Calculated properties

We ran DFT-PBEsol on YScB$_{4}$ in P6/mmm and found that its resistivity ρ at 300 K is 11.0 micro-ohm cm.
We ran DFT-PBEsol on HfTiAu$_{2}$ in P4mm and found that its resistivity ρ at 300 K is 16.8 micro-ohm cm.
We ran DFT-PBEsol on MoAl in Fd$\bar{3}$m and found that its resistivity ρ at 300 K is 19.1 micro-ohm cm.
When LaYAuGe in Amm2 (on the lattice of LaYRhGe) is calculated with DFT-PBEsol, the resistivity ρ at 300 K is 77.0 micro-ohm cm.
When Zr$_{4}$AuSnC$_{2}$ in P$\bar{6}$m2 is calculated with DFT-PBEsol, the resistivity ρ at 300 K is 42.5 micro-ohm cm.
We ran DFT-PBEsol on W$_{2}$CoPt in Pmm2 and found that its resistivity ρ at 300 K is 11.8 micro-ohm cm.
When MoN in P6$_{3}$/mmc (-0.75% uniaxial strain along [0001]) is calculated with DFT-r2SCAN, the resistivity ρ at 300 K is 18.8 micro-ohm cm.
We ran DFT-PBEsol on V$_{4}$AuCuC$_{2}$ in P$\bar{6}$m2 and found that its resistivity ρ at 300 K is 26.5 micro-ohm cm.
When Ni$_{2}$AgIn$_{3}$ in Cmmm is calculated with DFT-r2SCAN, the resistivity ρ at 300 K is 11.5 micro-ohm cm.
When ScPt$_{2}$Ga in I4/mmm is calculated with DFT-r2SCAN, the resistivity ρ at 300 K is 38.8 micro-ohm cm.
We ran DFT-r2SCAN on Sr$_{2}$AuAl$_{7}$ in P$\bar{4}$m2 and found that its resistivity ρ at 300 K is 19.2 micro-ohm cm.
We ran DFT-PBEsol on ScTaB$_{4}$ in Immm and found that its resistivity ρ at 300 K is 6.7 micro-ohm cm.